## Ge/Zn0.1875Mg0.8125S interface, coherently strained to (110)-oriented Ge
HSE06+SOC results
remark: this method failed a lab check: barrier for electrons
conduction band offset ΔEc (positive if lower in Ge): 0.400 eV

## amorphous Si0.8Hf0.2O1.45N0.36 on GaN
dielectric-dependent PBE0 results
remark: a learned potential made the glass
theoretical gate dielectric bandgap: 6.853 eV

## GaN–a-Sc0.6Y0.4O0.91N0.39 interface
r2SCAN results
remark: a learned potential made the glass
density of the dielectric: 4.204 g/cm³
high-frequency dielectric constant of the insulator: 4.769

## spinel ZnAl2S4(110) deposited on tetragonal BaTiO3(110)
r2SCAN+rVV10 results
work of separation W_sep: 0.89 J/m^2
shortest interatomic distance across the interface: 1.73 angstrom
interface dipole potential: 0.72 eV